## Ba2P2Se6 [P21/c]
hybrid DFT (HSE06) results
calculated minimum vertical gap between the valence and conduction bands: 3.21 eV

## Nb3VO6(SO4)4(001) [#3]
HSE06, with the vacuum from r2SCAN+rVV10 results
ionization energy I from DFT-HSE06: 10.51 eV
electron affinity χ of the lowest-energy surface calculated with HSE06: 7.76 eV

## Nb4InBi [#107]
r2SCAN+rVV10 results
E_form: 0.01 eV per atom

## TiNbRh2 [#139]
DFT (r2SCAN) results
ρ: 9.44 g/cc
decomposition energy (negative if stable): 92 meV atom⁻¹
atomisation energy per atom: 6.07 eV per atom
DOS at the Fermi level: 0.97 per eV per atom